First-principles data

formula; system; theory; remark; isotropic ¹⁷⁷Hf hyperfine coupling a [MHz]; axial ¹⁷⁷Hf hyperfine coupling b (A∥ = a + 2b) [MHz]
ferroelectric orthorhombic hafnium oxide; nearest-neighbor C_{O}–F_{O} pair, charge +2, spin 1/2, on the O site with 3 Hf at a mean 2.10 Å and the O site with 3 Hf at a mean 2.10 Å, about C1 symmetry, nucleus: Hf with 7 O at 2.04 to 2.21 Å and 1 C at 2.85 Å, 2.85 Å from the atom with the most spin; PBEsol on HSE06 geometries; "the electron may be partly the host's own; the isotropic part lacks core polarization"; 9.39; 1.30